Computed values

The band of the O-H stretch of weakly hydrogen-bonded OH bonded to Hf and Si (one mode per cell) at the reacting site after the step B-O-H* + HfCl4 → B-O-HfCl3* + HCl (earlier: BCl3 binds at O-H and loses Cl as HCl, then H2O replaces the grafted group's Cl with OH, releasing HCl (twice)) on SiO$_{2}$(101) (α-cristobalite, 4.9 single silanols/nm²) (1.6 nm² cell) was studied in rev-vdW-DF2 (remark: such values missed their lab check in r2SCAN+rVV10; the product may have lower forms), where its ω$_{harm}$ equals 3458 cm-1.